Crystal, System, Functional, Remark, "Common logarithm of the net per-site reaction rate in s⁻¹ at 150 °C, competition from other reactions ignored", "Common logarithm of the net per-site reaction rate in s⁻¹ at 250 °C, competition from other reactions ignored", "Common logarithm of the net per-site reaction rate in s⁻¹ at 350 °C, competition from other reactions ignored", "Common logarithm of the net per-site reaction rate in s⁻¹ at 450 °C, competition from other reactions ignored"
a-SiO2 surface covered with fluorine at 4.1 atoms/nm², "reaction MoOCl4 → MoOCl3* + Cl*, surface cell area 1.45 nm², p = 10 Pa", transition-state theory on ωB97M-V//r²SCAN+rVV10, r2SCAN+rVV10 missed its lab check on sticking probabilities; one patch of a glass that a learned potential made; the slab has a lower form; with estimated vibrations, -24.7, -20.2, -17.1, -14.8